V<sub>11</sub>Ti<sub>2</sub> in R-3m, rhombohedral, neutral vanadium-site vacancy (v<sub>V</sub>) (6-fold site), 52-atom cell; r²SCAN; average nearest-neighbor outward relaxation at the defect site -0.398 Å; max. displacement of host atoms 0.450 Å
VCa<sub>2</sub>O<sub>3</sub> in Immm, orthorhombic, neutral Ca-site vacancy (v<sub>Ca</sub>), 36-atom cell; HSE06; average nearest-neighbor outward relaxation at the defect site 0.162 Å; max. displacement of host atoms 0.318 Å
Ca2Ir3Si in R-3m, neutral Si vacancy, 24-atom cell; r²SCAN; average nearest-neighbor outward relaxation at the defect site 0.110 Å; max. displacement of host atoms 0.191 Å
PtCu6Zn in P4/mmm, neutral Cu vacancy (site 1 of 2), 32-atom cell; r²SCAN; average nearest-neighbor outward relaxation at the defect site -0.025 Å; max. displacement of host atoms 0.061 Å
Ti<sub>3</sub>ZrC<sub>2</sub> in P-3m1, trigonal, neutral Zr on the Ti site (Zr<sub>Ti</sub>), 36-atom cell; r²SCAN; average nearest-neighbor outward relaxation at the defect site 0.049 Å; max. displacement of host atoms 0.052 Å
AuNi<sub>3</sub>C in Pm-3m, cubic, neutral Ni on the C site (Ni<sub>C</sub>), 35-atom cell; r²SCAN; average nearest-neighbor outward relaxation at the defect site 0.197 Å; max. displacement of host atoms 0.712 Å
Zn<sub>4</sub>Se<sub>3</sub>Te in Pmm2, orthorhombic, neutral Te-site vacancy (V<sub>Te</sub>), 32-atom cell; r²SCAN+D3(BJ); average nearest-neighbor outward relaxation at the defect site -0.175 Å; max. displacement of host atoms 0.408 Å
GaRh<sub>2</sub>YSi in P4/nmm, tetragonal, neutral Si-site vacancy (V<sub>Si</sub>), 30-atom cell; r²SCAN; average nearest-neighbor outward relaxation at the defect site -0.303 Å; max. displacement of host atoms 1.083 Å
GaPdBa in P6<sub>3</sub>/mmc, hexagonal, neutral Ba-site vacancy (V<sub>Ba</sub>), 24-atom cell; r²SCAN; average nearest-neighbor outward relaxation at the defect site 0.007 Å; max. displacement of host atoms 0.108 Å
BiCuPd<sub>14</sub> in Amm2, orthorhombic, neutral Pd-site vacancy (V<sub>Pd</sub>) (site 3 of 7), 32-atom cell; r²SCAN; average nearest-neighbor outward relaxation at the defect site -0.036 Å; max. displacement of host atoms 0.117 Å
CuIrLa in C2/m, monoclinic, neutral Ir-site vacancy (V<sub>Ir</sub>), 36-atom cell; r²SCAN; average nearest-neighbor outward relaxation at the defect site 0.008 Å; max. displacement of host atoms 0.103 Å
Al<sub>3</sub>W in Pmm2, orthorhombic, neutral Al-site vacancy (V<sub>Al</sub>) (site 3 of 3), 32-atom cell; r²SCAN; average nearest-neighbor outward relaxation at the defect site -0.048 Å; max. displacement of host atoms 0.154 Å
AlGa<sub>5</sub>NP<sub>5</sub> in Pm, monoclinic, neutral P on the Ga site (P<sub>Ga</sub>) (site 1 of 5), 24-atom cell; r²SCAN (remark: doubtful: the result may have an error that comes from the set-up or the analysis); average nearest-neighbor outward relaxation at the defect site -0.142 Å
Rh<sub>2</sub>MgSi in Cmcm, orthorhombic, neutral Rh-site vacancy (V<sub>Rh</sub>), 24-atom cell; r²SCAN; average nearest-neighbor outward relaxation at the defect site -0.023 Å; max. displacement of host atoms 0.073 Å
In<sub>4</sub>CuPd<sub>15</sub> in P4/mmm, tetragonal, neutral Pd-site vacancy (V<sub>Pd</sub>) (site 3 of 6), 40-atom cell; r²SCAN; average nearest-neighbor outward relaxation at the defect site -0.034 Å; max. displacement of host atoms 0.061 Å
In2Al2AsSb3 in Cm, neutral As-on-In antisite (site 1 of 4), 48-atom cell; r²SCAN; average nearest-neighbor outward relaxation at the defect site -0.008 Å; max. displacement of host atoms 0.076 Å